Calculated properties

orthorhombic AsGeNi (space group Pmn21, No. 31) / DFT (r2SCAN) / EFG tensor eigenvalue Vzz for Ni -1.75 ×10²¹ V/m² / η of the EFG at Ni 0.04 / unsigned quadrupole coupling constant (QCC) of Ni 6.85 MHz / maximum nickel nuclear quadrupole resonance (NQR) frequency 3.42 MHz / EFG tensor eigenvalue Vzz for Ge -9.53 ×10²¹ V/m² / η of the EFG at Ge 0.64
tetragonal Ga2S2Te (space group I41md, No. 109) / r2SCAN+rVV10 / EFG tensor eigenvalue Vzz for Ga -4.75 ×10²¹ V/m² / η of the EFG at Ga 0.60 / unsigned quadrupole coupling constant (QCC) of Ga 19.6 MHz / maximum gallium nuclear quadrupole resonance (NQR) frequency 10.4 MHz / EFG tensor eigenvalue Vzz for Te -54.4 ×10²¹ V/m² / η of the EFG at Te 0.41
trigonal Br6KLiNp (space group P-31c, No. 163) / r2SCAN+U / EFG tensor eigenvalue Vzz for K -0.50 ×10²¹ V/m² / η of the EFG at K 0.00 / unsigned quadrupole coupling constant (QCC) of K 0.723 MHz / maximum potassium nuclear quadrupole resonance (NQR) frequency 0.361 MHz / EFG tensor eigenvalue Vzz for Li 0.00 ×10²¹ V/m² / EFG tensor eigenvalue Vzz for Br 10.8 ×10²¹ V/m²
tetragonal O5S2Ti2Y2 (space group I4/mmm, No. 139) / DFT (r2SCAN) / EFG tensor eigenvalue Vzz for S 0.65 ×10²¹ V/m² / η of the EFG at S 0.00 / unsigned quadrupole coupling constant (QCC) of S 1.09 MHz / maximum sulfur nuclear quadrupole resonance (NQR) frequency 0.546 MHz
monoclinic BrCl2Sc2 (space group C2/m, No. 12) / r2SCAN+rVV10 / EFG tensor eigenvalue Vzz for Br 6.56 ×10²¹ V/m² / η of the EFG at Br 0.17 / unsigned quadrupole coupling constant (QCC) of Br 48.9 MHz / maximum bromine nuclear quadrupole resonance (NQR) frequency 24.6 MHz
tetragonal CoNi9Rh2 (space group P4/mmm, No. 123) / DFT (r2SCAN) / EFG tensor eigenvalue Vzz for Co 4.90 ×10²¹ V/m² / η of the EFG at Co 0.00 / unsigned quadrupole coupling constant (QCC) of Co 49.8 MHz / maximum cobalt nuclear quadrupole resonance (NQR) frequency 10.7 MHz / EFG tensor eigenvalue Vzz for Rh -0.41 ×10²¹ V/m² / η of the EFG at Rh 0.00
monoclinic AsLa6S3Se2 (space group C2/m, No. 12) / r2SCAN+rVV10 / EFG tensor eigenvalue Vzz for As 0.74 ×10²¹ V/m² / η of the EFG at As 0.71 / unsigned quadrupole coupling constant (QCC) of As 5.57 MHz / maximum arsenic nuclear quadrupole resonance (NQR) frequency 3.01 MHz / EFG tensor eigenvalue Vzz for Se -0.68 ×10²¹ V/m² / η of the EFG at Se 0.75
rhombohedral DyKS2 (space group R-3m, No. 166) / r2SCAN+rVV10 / EFG tensor eigenvalue Vzz for K -1.88 ×10²¹ V/m² / η of the EFG at K 0.00 / unsigned quadrupole coupling constant (QCC) of K 2.74 MHz / maximum potassium nuclear quadrupole resonance (NQR) frequency 1.37 MHz / EFG tensor eigenvalue Vzz for S -0.048 ×10²¹ V/m² / η of the EFG at S 0.00
orthorhombic OSbSc4Sn (space group Cmcm, No. 63) / DFT (r2SCAN) / EFG tensor eigenvalue Vzz for O 3.72 ×10²¹ V/m² / η of the EFG at O 0.00 / unsigned quadrupole coupling constant (QCC) of O 2.30 MHz / maximum oxygen nuclear quadrupole resonance (NQR) frequency 0.691 MHz
monoclinic BrCe2S5Sb (space group P21/c, No. 14) / DFT (r2SCAN) / EFG tensor eigenvalue Vzz for Sb -25.9 ×10²¹ V/m² / η of the EFG at Sb 0.31 / unsigned quadrupole coupling constant (QCC) of Sb 340 MHz / maximum antimony nuclear quadrupole resonance (NQR) frequency 100 MHz / EFG tensor eigenvalue Vzz for Br -2.49 ×10²¹ V/m² / η of the EFG at Br 0.47
monoclinic LiS3SmSr (space group C2/m, No. 12) / DFT (r2SCAN) / EFG tensor eigenvalue Vzz for Li -0.129 ×10²¹ V/m² / η of the EFG at Li 0.17 / unsigned quadrupole coupling constant (QCC) of Li 0.125 MHz / maximum lithium nuclear quadrupole resonance (NQR) frequency 0.063 MHz / EFG tensor eigenvalue Vzz for Sr 3.22 ×10²¹ V/m² / η of the EFG at Sr 0.29
LiInGe2O6 (space group C2/c) / DFT (r2SCAN) / EFG tensor eigenvalue Vzz for Li -0.23 ×10²¹ V/m² / η of the EFG at Li 0.37 / unsigned quadrupole coupling constant (QCC) of Li 0.225 MHz / maximum lithium nuclear quadrupole resonance (NQR) frequency 0.115 MHz / EFG tensor eigenvalue Vzz for In -4.31 ×10²¹ V/m² / η of the EFG at In 0.65
monoclinic Cl2Cs2I4Pu (space group C2/m, No. 12) / r2SCAN+U / EFG tensor eigenvalue Vzz for Cs -1.75 ×10²¹ V/m² / η of the EFG at Cs 0.60 / unsigned quadrupole coupling constant (QCC) of Cs 0.145 MHz / maximum cesium nuclear quadrupole resonance (NQR) frequency 0.030 MHz / EFG tensor eigenvalue Vzz for I 19.7 ×10²¹ V/m² / η of the EFG at I 0.33
monoclinic La6Ru2Sn (space group C2/m, No. 12) / DFT (r2SCAN) / EFG tensor eigenvalue Vzz for Ru 11.4 ×10²¹ V/m² / η of the EFG at Ru 0.33 / unsigned quadrupole coupling constant (QCC) of Ru 127 MHz / maximum ruthenium nuclear quadrupole resonance (NQR) frequency 37.3 MHz / EFG tensor eigenvalue Vzz for Sn -4.63 ×10²¹ V/m² / η of the EFG at Sn 0.49
trigonal As4Ca3Pt2Zn2 (space group P-3m1, No. 164) / DFT (r2SCAN) / EFG tensor eigenvalue Vzz for Zn 0.13 ×10²¹ V/m² / η of the EFG at Zn 0.00 / unsigned quadrupole coupling constant (QCC) of Zn 0.375 MHz / maximum zinc nuclear quadrupole resonance (NQR) frequency 0.112 MHz
SrTaF6 (space group R-3m) / DFT (r2SCAN) / EFG tensor eigenvalue Vzz for Sr 1.07 ×10²¹ V/m² / η of the EFG at Sr 0.00 / unsigned quadrupole coupling constant (QCC) of Sr 7.85 MHz / maximum strontium nuclear quadrupole resonance (NQR) frequency 1.31 MHz / EFG tensor eigenvalue Vzz for Ta -13.3 ×10²¹ V/m² / η of the EFG at Ta 0.00
monoclinic Fr5H3I2 (space group C2/m, No. 12) / r2SCAN+rVV10 / EFG tensor eigenvalue Vzz for I 1.61 ×10²¹ V/m² / η of the EFG at I 0.31 / unsigned quadrupole coupling constant (QCC) of I 26.8 MHz / maximum iodine nuclear quadrupole resonance (NQR) frequency 7.91 MHz
monoclinic Cu2KLiTe2 (space group C2/m, No. 12) / DFT (r2SCAN) / EFG tensor eigenvalue Vzz for K -0.77 ×10²¹ V/m² / η of the EFG at K 0.12 / unsigned quadrupole coupling constant (QCC) of K 1.13 MHz / maximum potassium nuclear quadrupole resonance (NQR) frequency 0.566 MHz / EFG tensor eigenvalue Vzz for Li -0.064 ×10²¹ V/m² / η of the EFG at Li 0.78
monoclinic GeKSTe2Tl (space group C2/m, No. 12) / r2SCAN+rVV10 / EFG tensor eigenvalue Vzz for Ge 5.49 ×10²¹ V/m² / η of the EFG at Ge 0.93 / unsigned quadrupole coupling constant (QCC) of Ge 26.0 MHz / maximum germanium nuclear quadrupole resonance (NQR) frequency 4.01 MHz / EFG tensor eigenvalue Vzz for S -14.9 ×10²¹ V/m² / η of the EFG at S 0.46
tetragonal InLa2Pt4Zn3 (space group P-4m2, No. 115) / DFT (r2SCAN) / EFG tensor eigenvalue Vzz for La 4.42 ×10²¹ V/m² / η of the EFG at La 0.37 / unsigned quadrupole coupling constant (QCC) of La 22.0 MHz / maximum lanthanum nuclear quadrupole resonance (NQR) frequency 4.65 MHz / EFG tensor eigenvalue Vzz for In -6.54 ×10²¹ V/m² / η of the EFG at In 0.00
C30H26F8N4O2 (space group P-1) / r2SCAN+rVV10 / EFG tensor eigenvalue Vzz for O -15.5 ×10²¹ V/m² / η of the EFG at O 1 / unsigned quadrupole coupling constant (QCC) of O 9.62 MHz / maximum oxygen nuclear quadrupole resonance (NQR) frequency 2.55 MHz
trigonal As2K2S6Sn (space group P-3, No. 147) / r2SCAN+rVV10 / EFG tensor eigenvalue Vzz for K -0.30 ×10²¹ V/m² / η of the EFG at K 0.00 / unsigned quadrupole coupling constant (QCC) of K 0.443 MHz / maximum potassium nuclear quadrupole resonance (NQR) frequency 0.222 MHz / EFG tensor eigenvalue Vzz for Sn -1.20 ×10²¹ V/m² / η of the EFG at Sn 0.00
TmFeO3 (space group Pnma) / r2SCAN+U / EFG tensor eigenvalue Vzz for Fe -1.55 ×10²¹ V/m² / η of the EFG at Fe 0.80
Li2Y2Ge3 (space group Cmcm) / DFT (r2SCAN) / EFG tensor eigenvalue Vzz for Li -0.06 ×10²¹ V/m² / η of the EFG at Li 0.55 / unsigned quadrupole coupling constant (QCC) of Li 0.059 MHz / maximum lithium nuclear quadrupole resonance (NQR) frequency 0.031 MHz
K3NaOs2O9 (space group P63/mmc) / DFT (r2SCAN) / EFG tensor eigenvalue Vzz for Na -0.08 ×10²¹ V/m² / η of the EFG at Na 0.86 / unsigned quadrupole coupling constant (QCC) of Na 0.199 MHz / maximum sodium nuclear quadrupole resonance (NQR) frequency 0.111 MHz
tetragonal InMgPt6 (space group P4/mmm, No. 123) / DFT (r2SCAN) / EFG tensor eigenvalue Vzz for Mg -0.09 ×10²¹ V/m² / η of the EFG at Mg 0.00 / unsigned quadrupole coupling constant (QCC) of Mg 0.444 MHz / maximum magnesium nuclear quadrupole resonance (NQR) frequency 0.133 MHz / EFG tensor eigenvalue Vzz for In 1.10 ×10²¹ V/m² / η of the EFG at In 0.00
YGa2 (space group P6/mmm) / DFT (r2SCAN) / EFG tensor eigenvalue Vzz for Y 1.47 ×10²¹ V/m² / η of the EFG at Y 0.00 / EFG tensor eigenvalue Vzz for Ga 0.72 ×10²¹ V/m² / η of the EFG at Ga 0.00 / unsigned quadrupole coupling constant (QCC) of Ga 2.97 MHz / maximum gallium nuclear quadrupole resonance (NQR) frequency 1.49 MHz
monoclinic FeNa3O4 (space group P2/c, No. 13) / r2SCAN+U / EFG tensor eigenvalue Vzz for Fe 0.50 ×10²¹ V/m² / η of the EFG at Fe 0.85
orthorhombic NbPtZr2 (space group Ama2, No. 40) / DFT (r2SCAN) / EFG tensor eigenvalue Vzz for Nb 10.9 ×10²¹ V/m² / η of the EFG at Nb 0.15 / unsigned quadrupole coupling constant (QCC) of Nb 84.0 MHz / maximum niobium nuclear quadrupole resonance (NQR) frequency 14.0 MHz
CaPd3Rh4O12 (space group Im-3) / DFT (r2SCAN) / EFG tensor eigenvalue Vzz for Ca 0.00 ×10²¹ V/m² / EFG tensor eigenvalue Vzz for Rh 5.89 ×10²¹ V/m² / η of the EFG at Rh 0.00 / EFG tensor eigenvalue Vzz for O -9.82 ×10²¹ V/m² / η of the EFG at O 0.55 / unsigned quadrupole coupling constant (QCC) of O 6.08 MHz
Rb8PaO6 (space group R-3) / r2SCAN+rVV10 / EFG tensor eigenvalue Vzz for O 0.59 ×10²¹ V/m² / η of the EFG at O 0.02 / unsigned quadrupole coupling constant (QCC) of O 0.365 MHz / maximum oxygen nuclear quadrupole resonance (NQR) frequency 0.109 MHz
orthorhombic B2Mn2Si (space group Cmmm, No. 65) / DFT (r2SCAN) / EFG tensor eigenvalue Vzz for B -0.47 ×10²¹ V/m² / η of the EFG at B 0.63 / unsigned quadrupole coupling constant (QCC) of B 0.456 MHz / maximum boron nuclear quadrupole resonance (NQR) frequency 0.243 MHz